The Ag_{i} defect in diamond cubic Si (chemical potentials referenced to the elemental phases) was studied in rev-vdW-DF2 with HSE06 band edges (remark: a lower state may be missing; not checked against measurements), where its defect formation energy at mid-gap equals 2.40 eV and its thermodynamically stable charge state at EF = E_VBM + Eg/2 equals 1 e.
Within hybrid DFT (HSE06), the Na_{i} defect in tellurantimony (Sb2Te3) (chemical potentials referenced to the elemental phases) (remark: an unsure finite-size correction; a lower state may be missing; not checked against measurements) is found to have a defect formation energy at mid-gap of -0.73 eV, a thermodynamically stable charge state at EF = E_VBM + Eg/2 of 1 e and a formation energy (charge +1, Fermi level at VBM) of -0.95 eV.
The N_{O} defect in beta-Ga2O3 [C2/m] (4i Wyckoff site, 3 Ga neighbours, mean distance 1.87 Å, chemical potentials set to the elemental phases) was studied in rev-vdW-DF2 with HSE06 band edges (remark: not checked against measurements), where its defect formation energy at mid-gap equals 4.42 eV and its thermodynamically stable charge state at EF = E_VBM + Eg/2 equals 0.00 e.
Within r2SCAN with HSE06 band edges, the Sb_{W} defect in WO3 [P21/c] (chemical potentials referenced to the elemental phases) (remark: not checked against measurements) is found to have a defect formation energy at mid-gap of 5.19 eV and a thermodynamically stable charge state at EF = E_VBM + Eg/2 of -1 e.
Within rev-vdW-DF2 with HSE06 band edges, the Cu_{i} defect in zinc-blende InAs [F-43m] (chemical potentials referenced to the elemental phases) (remark: a lower state may be missing; not checked against measurements) is found to have a defect formation energy at mid-gap of 0.82 eV and a thermodynamically stable charge state at EF = E_VBM + Eg/2 of 1 e.
Within rev-vdW-DF2 with HSE06 band edges, the Cl_{i} defect in molybdenite (MoS2) [P63/mmc] (chemical potentials referenced to the elemental phases) (remark: a lower state may be missing; not converged with the cell's size; not checked against measurements) is found to have a defect formation energy at mid-gap of 2.19 eV and a thermodynamically stable charge state at EF = E_VBM + Eg/2 of -1 e.
Within r2SCAN with HSE06 band edges, the Mg_{Al} defect in Al7BN8 [Cm] (ordered alloy, 4b site with 4 N nearest neighbors at an average distance of 1.90 Å, chemical potentials set to those of the pure elements) (remark: a lower state may be missing; not checked against measurements) is found to have a defect formation energy at mid-gap of 1.82 eV and a thermodynamically stable charge state at EF = E_VBM + Eg/2 of -1 e.
Interstitial Pt in cubic Y2O3 [Ia-3] (in the growth that favours it most, with chemical potentials relative to the elements of 0 eV for Pt) was studied in r2SCAN with HSE06 band edges (remark: a lower state may be missing; not checked against measurements), where its defect formation energy at mid-gap equals 4.02 eV.
Within rev-vdW-DF2 with HSE06 band edges, the Zn_{Ga} defect in zinc-blende GaAs (chemical potentials referenced to the elemental phases) (remark: not checked against measurements) is found to have a defect formation energy at mid-gap of 0.28 eV and a thermodynamically stable charge state at EF = E_VBM + Eg/2 of -1 e.
Within r2SCAN with HSE06 band edges, the Ta_{Zr} defect in HfZrO4 [P-1] (ordered alloy, chemical potentials referenced to the elemental phases) (remark: not checked against measurements) is found to have a defect formation energy at mid-gap of 1.40 eV and a thermodynamically stable charge state at EF = E_VBM + Eg/2 of 1 e.
Within rev-vdW-DF2 with HSE06 band edges, the In_{Ta} defect in anosovite-type Ta3N5 (8f Wyckoff site, 6 N neighbours at a mean 2.09 Å, elemental reservoirs) (remark: not checked against measurements) is found to have a defect formation energy at mid-gap of 5.77 eV and a thermodynamically stable charge state at EF = E_VBM + Eg/2 of -2 e.
The Al_{Dy} defect in bixbyite Dy2O3 (at the 8a Wyckoff position, CN = 6 (O), d_avg = 2.28 Å, Δμi = 0 for all exchanged species, referenced to the pure elements) was studied in rev-vdW-DF2 with HSE06 band edges (remark: the guest's 4f shell is frozen; not checked against measurements), where its defect formation energy at mid-gap equals 2.36 eV and its thermodynamically stable charge state at EF = E_VBM + Eg/2 equals 0.00 e.